Calculated properties

Calculations on AuTa₃Sr (No. 51) with r2SCAN yield a heat of formation of -0.24 eV atom⁻¹. With PBEsol, we obtain for infinite-layer NiNdO₂ a heat of formation of -2.16 eV atom⁻¹. With r2SCAN, we obtain for Hf₅C₂ (No. 166) a heat of formation of -0.61 eV atom⁻¹. With r²SCAN+rVV10, we obtain for VFe₄Se₅ (No. 14) a heat of formation of -0.47 eV atom⁻¹. With r2SCAN, we obtain for Li6O2(O2) (C2/m) a heat of formation of -1.78 eV atom⁻¹. With r²SCANh, we obtain for VAlO₃ (No. 161) a heat of formation of -3.05 eV atom⁻¹. With r2SCAN, we obtain for Al₂B (No. 164) a heat of formation of 0.00 eV atom⁻¹. With r²SCAN+U, we obtain for LaMnF6 (P21/m) a heat of formation of -3.62 eV atom⁻¹. Calculations on Cu13Ta4Ni2WS20 (P-42m) with r²SCAN+rVV10 yield a heat of formation of -0.65 eV atom⁻¹. With r2SCAN, we obtain for MgLa₂O₄ (No. 12) a heat of formation of -3.28 eV atom⁻¹. With r2SCAN, we obtain for Ni₃Sr₆O₁₀ (No. 71) a heat of formation of -2.35 eV atom⁻¹. Calculations on PtZr₂Sb₄ (No. 11) with r²SCAN+rVV10 yield a heat of formation of -0.66 eV atom⁻¹. Calculations on ZrMg₂B₄O₁₀ (No. 7) with r2SCAN yield a heat of formation of -2.91 eV atom⁻¹. With PBEsol, we obtain for Zr₃Hf₄N (No. 182) a heat of formation of -0.51 eV atom⁻¹. With r²SCAN+rVV10, we obtain for Mn₃Se₂S (No. 63) a heat of formation of -0.98 eV atom⁻¹. Calculations on NiAu2As2 (P-1) with r²SCAN+rVV10 yield a heat of formation of -0.15 eV atom⁻¹. Calculations on AlGa₂InO₆ (No. 14) with r2SCAN yield a heat of formation of -2.29 eV atom⁻¹. With HSE06, we obtain for PdCaF₄ (No. 140) a heat of formation of -2.75 eV atom⁻¹. Calculations on KCN (potassium cyanide) (No. 12) with r2SCAN yield a heat of formation of -0.32 eV atom⁻¹. When KCN (Fm-3m) is measured, the formation enthalpy is -113 kJ/mol (298 K). With r2SCAN, we obtain for Cs₃C₂Br (No. 8) a heat of formation of -0.48 eV atom⁻¹. Calculations on OsSe₆ (No. 1) with r²SCAN+rVV10 yield a heat of formation of -0.08 eV atom⁻¹. Calculations on W₇Ge₃ (No. 129) with r2SCAN yield a heat of formation of 0.09 eV atom⁻¹. Calculations on Ti₂CaC₁₄S₄ (No. 2) with r2SCAN yield a heat of formation of -0.57 eV atom⁻¹. Calculations on Sc₃LaSi₃ (No. 194) with r2SCAN yield a heat of formation of -0.58 eV atom⁻¹.